Simulation summary

Co2Al2Ga [P-3m1, #164]
functional: SevenNet-l3i5 (machine-learned potential)
K_0: 153 GPa

RbK2Cu3P2 [R-3m, #166]
functional: DFT-HSE06
m_h* (harmonic average over directions): 0.895 m_0

Al2SeSBrCl [Pm, #6], SL with (m, n) = (1, 1)
functional: rev-vdW-DF2
conduction-band effective mass: 0.29 m_0

TaNbPd6 [P21/m], 2 + 2 superlattice
functional: SOGGA
cell volume per atom: 15 Å^3/atom

Sc4Ag2MgCu [Amm2, #38], SL with (m, n) = (1, 1)
functional: MACE-MPA-0 (machine-learned potential)
K_0: 64 GPa

NiAs-type IrSn [P6_3/mmc, #194]
functional: DFT-PBEsol
formation energy from the elements: -0.2 eV/atom

LiBS2 [I-42d, #122]
functional: DFT (LDA)
strong-absorption edge at α = 10 × 10⁴ cm⁻¹: 4.290 eV
R(589 nm): 20.20 %
refractive index at a wavelength of 589 nm: 2.633
imaginary part of the refractive index at 589 nm: 0.000
refractive index at a wavelength of 193 nm: 2.936
imaginary part of the refractive index at 193 nm: 2.215

Au2InSn [P-6m2, #187], SL with (m, n) = (1, 1)
functional: PET-OMAD-S (machine-learned potential)
cell volume per atom: 22 Å^3/atom

TiRh4Zn2Al [P4/mmm, #123]
functional: DFT-r2SCAN
formation energy from the elements: -0.9 eV/atom

ordered Zr0.5Ti0.5SeHBr [R3m, #160], SL with (m, n) = (1, 1)
functional: rev-vdW-DF2
conduction-band effective mass: 1.43 m_0

Nb4Pt [R-3m, #166]
functional: DFT-r2SCAN
density of electronic states g(E) within roughly 0.4 eV on either side of the Fermi level: 0.975 states/eV per atom

NbVRu4Zn2 [P4/mmm, #123], SL with (m, n) = (2, 2)
functional: DFT-r2SCAN
calculated energy gap: 0.0 eV

Hf2InC [R-3m, #166]
functional: DFT-HSE06
cell volume per atom: 18 Å^3/atom

LaNiGe2 [Cmcm, #63]
functional: DFT-r2SCAN
formation energy from the elements: -0.8 eV/atom

Hf2CuPd [Pmm2, #25], SL with (m, n) = (3, 3)
functional: PET-OMAD-S (machine-learned potential)
formation energy from the elements: -0.4 eV/atom

A15 Mo3Sn
functional: DFT-r2SCAN
a: 5.094 Å
mass density: 10.22 g/cm³
avg. NN distance r_NN: 2.622 Å
average distance between Mo and its 14 nearest neighbours: 2.960 Å
experimental value: a = 5.09 Å (A15)